Task: estimate the HSE06, as a correction to r2SCAN+rVV10 result for a (100)-oriented surface of F4InO2Sb in No. 14 (remark: from the mean of two faces 1.5 eV apart).
Answer: ionization energy (HSE06) 9.05 eV and hybrid-functional (HSE06) electron affinity at the most stable facet 5.94 eV

Q: What does HSE06, as a correction to r2SCAN+rVV10 give for a (010)-oriented surface of CdO3Ra2 in No. 44 (atoms: as cut)?
A: The ionization energy (HSE06) is 3.63 eV and the electron affinity (EA) from the HSE06 hybrid functional is 1.79 eV.

Task: estimate the HSE06, with the vacuum from r2SCAN+rVV10 result for a (013)-oriented surface of Cl3Tl in No. 58.
Answer: ionization energy (HSE06) 8.89 eV and hybrid-functional (HSE06) electron affinity at the most stable facet 6.45 eV

Task: estimate the HSE06, as a correction to r2SCAN+rVV10 result for a (001)-oriented surface of Bi3N2O10 in No. 3.
Answer: ionization energy (HSE06) 8.51 eV and hybrid-functional (HSE06) electron affinity at the most stable facet 7.05 eV